First-principles data

crystal & space group & case & functional & computed band gap [eV] & experimental value \\
\hline
ZnCaPH & R-3m & - & r²SCAN & 1.1 & - \\
intermetallic Fe3Sn2 & R-3m & - & GGA-PBEsol & 0.0 & - \\
beta-gallium sesquiselenide & - & - & vdW-DF3-opt2 & 1.0 & band gap 2.04 eV (β, 77 K, indirect, electroabsorption) \\
intermetallic Cd2LaPt & Cmcm & - & r²SCAN+SOC & 0.0 & - \\
Ir3AgCu4 & Cm & -0.5% biaxial strain in the (001) plane & r²SCAN & 0.0 & - \\
sodium lanthanum tantalum oxide (NaLa2TaO6) & P2_1/c & (100) biaxial strain, ε = +2.4% & revTPSS & 4.1 & - \\
C2H6Mg & P21/c & - & DD-RSH-CAM & 4.9 & - \\
silver gallium ditelluride (AgGaTe2) & I-42d & ε_biax = +1.5% in the (001) plane, all other strains zero & r²SCAN0 & 1.9 & unstrained AgGaTe2 (chalcopyrite, I-42d): band gap 1.32 eV (300 K) \\
AlIn3P3As & Pmm2 & - & HSE & 1.6 & - \\
Rb2SrSn2S4 & C2/m & -1% biaxial strain in the (001) plane & r²SCAN & 1.1 & - \\
intermetallic VCu & P4/mmm & same cell size and shape as VRh & HSE & 0.0 & - \\
intermetallic Pt2In & P6_3/mmc & (0001) biaxial strain, ε = +2% & TPSS & 0.0 & - \\
In2AsPS6 & Pmmn & - & HSE & 2.0 & - \\
yttrium scandium indium nitride (YSc3In2N6) & Amm2 & (001) biaxial strain, ε = -2.4% & HSE & 1.7 & - \\
Nb2FeIr & P4/mmm & on the lattice of Hf2FeIr & DFT-LDA & 0.0 & - \\
magnesium lanthanum titanium oxide (MgLa2TiO6) & R-3 & - & HSE & 4.9 & - \\